Calculated properties

Task: estimate the r2SCAN result for an O atom (bonded to 2 In and 1 Ga; 3.07 Å from the defect) at an O vacancy holding one H (charge -1; as H on metal; the missing O was bonded to 3 In and 1 Ga; nearest metals Ga at 1.5 Å, Zn at 1.9 Å, Ga at 2.2 Å, Zn at 3.2 Å and Ga at 3.3 Å) in amorphous InGaZnO₄ (a-InGaZnO₄) (remark: such values missed their lab check; a learned potential made the glass; metals trap two of the electrons, and in HSE06 such forms are almost never as stable as charge +1).
Answer: ¹⁷O QCC (C_Q) -5.44 MHz and asymmetry ηQ of the quadrupole coupling tensor 0.58